| Crystal | Space group | System | Functional | Work function [eV] |
|---|---|---|---|---|
| La6Mg23Sb | Fm-3m | (111) surface, ending in 3 Mg over Mg | r²SCAN | 3.37 |